Simulation summary

With hybrid DFT (HSE06), we obtain for a (11-20)-oriented RhCoNiAl3 surface in P3m1 (4.1 Å film) a net moment of 0.25 μB per atom.
With HISS, we obtain for a (11-20)-oriented SrHOBr surface in P63mc (10.4 Å film) an ionization potential of 7.43 eV.
Calculations on Cd substituting for Sn (CdSn) in Y6CoSn2 in P31m (1 in 6) with DFT (PBEsol) yield a density of states within about 0.4 eV of the Fermi level of 1.147 states/eV per atom.
With DFT (r2SCAN), we obtain for a (11-20)-oriented CoCu3Al6 surface in P3m1 (6.1 Å film) a density of states within about 0.2 eV of the Fermi level of 0.382 states/eV per atom.